Computed values

Task: estimate the r2SCAN+rVV10 result for a (100) slab of monoclinic GaNa6As3 (space group P21/c).
Answer: E_surf 0.5 J/m2

Task: estimate the r2SCAN meta-GGA result for a (112) slab of orthorhombic MoTiZr (space group Imma).
Answer: E_surf 2.2 J/m2

Q: What does r2SCAN meta-GGA give for a (0001) slab of MgZn2-type Re2Y?
A: The E_surf is 2.2 J/m2.

Task: estimate the r2SCAN+rVV10 result for a (112) slab of tetragonal Ba3SiO5 (space group I4/mcm) (remark: may be polar).
Answer: E_surf 1.6 J/m2

Q: What does r2SCAN meta-GGA give for the (105) surface of Mg5Se4S (space group Immm)?
A: The E_surf is 0.4 J/m2.

Task: estimate the r2SCAN meta-GGA result for the (111) surface of DyScTe (space group P4/nmm).
Answer: E_surf 0.9 J/m2

Q: What does r2SCAN+rVV10 give for a (001) slab of tetragonal Ag2Y5Sb (space group I4/mcm)?
A: The E_surf is 1.1 J/m2.

Q: What does r2SCAN meta-GGA give for a (10-10) slab of rhombohedral ZrBa4O6 (space group R-3c)?
A: The E_surf is 0.8 J/m2.